First-principles data

We ran HSE06@PBE on hexagonal lithium borocarbide [P6_3/mmc] and found that its calculated band gap is 1.58 eV.